Simulation summary

Co3Ge2SiTi3 in #174, As-on-Ge substitution (next to 3 Co and 6 Ti), 16.7% As by DFT (PBEsol) → lattice constant a 6.034 Å, lattice constant c 3.718 Å, mean distance from the doped site to its 9 nearest neighbours 2.514 Å, change in volume per atom -0.171 %
MnV in Pm-3m by DFT (PBEsol) → density of states within about 0.4 eV of the Fermi level 0.511 states/eV per atom
BaO8Sn4Sr3 in #1 by HSE06@PBE → calculated band gap 2.47 eV
Hf5N8Zr in #82 by DFT (PBE) → formation energy -1.68 eV/atom